First-principles data

According to optB88-vdW, cubic Laves phase LuIr2 has an enthalpy of formation of -0.8 eV atom⁻¹.

According to DFT-HSE06, spinel ZnCr2Se4 has an enthalpy of formation of -0.9 eV atom⁻¹.

At the BLYP level, TlTiO(PO4) (space group Pna21) shows an enthalpy of formation of -2.4 eV atom⁻¹.

At the B3LYP level, monoclinic BaSnS2 (space group P2_1/c) shows an enthalpy of formation of -1.5 eV atom⁻¹.

As measured, NdN (Fm-3m) has a formation enthalpy of -327 kJ/mol (rock salt). According to rev-vdW-DF2, cubic NdN (space group Fm-3m) has an enthalpy of formation of -1.5 eV atom⁻¹.

At the rev-vdW-DF2 level, RbPb2Cl5 (space group P21/c) shows an enthalpy of formation of -1.6 eV atom⁻¹.

According to DFT-PBE, spinel Tm2CdS4 has an enthalpy of formation of -1.7 eV atom⁻¹.

According to DFT-r2SCAN, L12 TaRh3 (space group Pm-3m) has an enthalpy of formation of -0.7 eV atom⁻¹.